DFT results

When the reaction PH3(g) → PH2* + H* (dissociative adsorption) at the two atoms of one dimer (bare Ge and bare Ge) on clean Ge-terminated Si(001)-(2×1) (2.36 nm² cell) is calculated with transition-state theory on rev-vdW-DF2//r2SCAN+rVV10 (remark: r2SCAN+rVV10 missed its lab check on barriers), the log10 of the rate constant of crossing the barrier in s⁻¹ (from the adsorbed state, 800 °C) is 8.5 and the log10 of the rate constant of crossing the barrier in s⁻¹ (from the adsorbed state, 1000 °C) is 9.1.